Calculated properties

Crystal; Space group; Case; Theory; Remark; Result
ordered Hf0.5Zr0.5O2; No. 7; La_Zr-Ta_Hf complex, polar orthorhombic phase, Hf and Zr in alternate (001) planes, charge -1, spin 1/2, about C1 symmetry, nucleus: La with 8 O at 2.25 to 2.93 Å, part of the defect, 3.74 Å from the atom with the most spin; PBEsol on HSE06 geometries; "hardly checked against measurements for such a metal; the isotropic part lacks core polarization"; "¹³⁹La Fermi contact hyperfine coupling -0.25 MHz; anisotropic ¹³⁹La hyperfine coupling constant b (A∥ = a + 2b) 0.53 MHz"
second transition state in the aqueous cleavage of the Si-O bond of Si(OH)2-O in the ring Si(OH)2O(SiH2O) (a cluster model of strained SiO2) by HO2⁻ (keeping its O-O bond); -; "3 further explicit waters, etchant at 1 mol/L, associative path; at this point: Si-O breaks"; B3LYP-D4/C-PCM; -; "distance between the central Si and the leaving O 2.160 Å; absolute value of the imaginary frequency 167 cm⁻¹"
rhombohedral LaAlO3; No. 167; Ta_i; G₀W₀@r2SCAN + r2SCAN relaxation energies; "a lower state may be missing; spin-orbit coupling matters here, and is left out; less sure for a partly filled d or f shell; r2SCAN misplaces the host's 4f levels; a charge may not be stable; the host's gap may be too narrow; not converged with the cell's size; not checked against measurements"; (0/-1) CTL above the VBM 5.17 eV
MoSi2; No. 139; one Cl atom captured by the Mo monovacancy, Cl coordinated by 5 Si, vacancy formation energy included, Cl referenced to Cl2 gas and removed Mo to elemental Mo; r2SCAN+rVV10 on rescaled r2SCAN geometries; "not checked against measurements; vacancy energies converge slowly with the cell's size in this crystal"; "heat of solution without zero-point correction 6.29 eV; energy of dissolution (r2SCAN ZPVE included) 6.33 eV"
galena (PbS); Fm-3m; interstitial W, with the pure elements as reservoirs; rev-vdW-DF2 with HSE06 band edges; "a lower state may be missing; not checked against measurements"; "defect formation energy at mid-gap 3.74 eV; defect charge state q (E_F at midgap) 4 e"
dissociative electron ionization of gas-phase AlCl3(py) in which the charge goes to the released pyridine, with neutral AlCl3 and 2 outgoing electrons; -; py: pyridine; CCSD(T)//ωB97X-D3(BJ); not checked against measurements; minimum energy thermochemically required for the reaction at 0 K 10.96 eV
H-terminated Ge(111) (one H per surface Ge atom); -; etch step (*Ge)SiH(OH)2 + HF(g) + H2O(g) → *GeH + H2O(g) + SiHF(OH)2(g) (HF breaking the last Si-Ge back bond, with H2O as the proton's relay), 1.25 nm² surface cell; r2SCAN+rVV10; not checked against measurements; "co-adsorption energy of the two reactant molecules (negative if bound) -1.17 eV; relative energy of the separated products (separated reactants = 0) -1.24 eV; adsorbed product complex energy with respect to the isolated reactants -1.91 eV; energy change on desorption of both gaseous product molecules 0.66 eV"
reaction MoH2Cp2* + O* → MoH2(Cp)* + cyclo[CH(O)CHCHCHCH]* on Mo(110); -; -; harmonic transition-state theory on r2SCAN+rVV10//rev-vdW-DF2; "the same calculation in rev-vdW-DF2 missed its lab check on barriers; an adsorbate's ring lies on the surface, and has nearly left its metal"; "log10 of the forward rate coefficient in s⁻¹ per surface site at 200 °C, for unit coverages of the reactants -15.8; log10 of the forward rate coefficient in s⁻¹ per surface site at 300 °C, for unit coverages of the reactants -10.7; log10 of the forward rate coefficient in s⁻¹ per surface site at 400 °C, for unit coverages of the reactants -7.2"
amorphous In-Ga-Zn oxide (In:Ga:Zn = 3:2:1); -; "O atom (neighbours In at 2.06 Å (which has 4 O), In at 2.21 Å (5 O), In at 2.21 Å (6 O), In at 2.37 Å (6 O); 2.76 Å from the defect) at an O vacancy (charge +2; the missing O was bonded to 4 In; nearest metals In at 2.2 Å, In at 2.4 Å, In at 2.5 Å, In at 2.5 Å and In at 3.0 Å), 1 eV broadening, energy scale calibrated to ZnO's measured peak"; r2SCAN with a full core hole; "such values missed their lab check; a learned potential made the glass"; "O K-edge absorption onset at a cross section of 0.25 Mb 530.67 eV; spectral centroid E_c of the oxygen K-edge absorption in the range 528 to 548 eV 538.10 eV; O K-edge NEXAFS peak position (1st of 3) 533.6 eV; O K-edge XAS peak position (peak 2 of 3) 537.7 eV; energy of the 3rd of 3 peaks in the O K-edge XAS spectrum 545.0 eV"
hexagonal La2O3; P-3m1; Zr on La's site, charge 0, spin 1/2, about Cs symmetry, nucleus: La with 7 O at 2.32 to 2.79 Å, 3.72 Å from the atom with the most spin; PBEsol on HSE06 geometries; "hardly checked against measurements for such a metal; this charge is never the stable one; the isotropic part lacks core polarization"; "¹³⁹La Fermi contact hyperfine coupling 48.0 MHz; anisotropic ¹³⁹La hyperfine coupling constant b (A∥ = a + 2b) -0.81 MHz"
ZnO; No. 186; wurtzite-type, compressed along [10-10] with transverse and shear stresses relaxed to zero; r²SCAN; -; "lateral strain normal to both the load axis and [-12-10] at 12% axial compression 1.4 %; lateral strain normal to both the load axis and [-12-10] at 14% axial compression 1.1 %; lateral strain normal to both the load axis and [-12-10] at 16% axial compression 0.6 %; lateral strain normal to both the load axis and [-12-10] at 18% axial compression -0.3 %"
Al2O3/As-terminated In0.5Ga0.5As(001); -; "Al atom (bonded to 2 O at 1.78 to 1.82 Å, 1 F at 1.88 Å and 1 As at 2.45 Å; bonded to the added F; 1.1 Å into the amorphous Al2O3 from the interface) at an O vacancy with added F (charge +1; 0.9 Å into the amorphous Al2O3 from the interface) in a stack"; HSE06 ΔSCF; "atoms' shifts narrowly missed their lab check; one small model of the interface; the alloy is an ordered stand-in; the frozen core made Al's shifts 12% off in test molecules"; Al 2p BE shift vs. the same atom without the defect 1.09 eV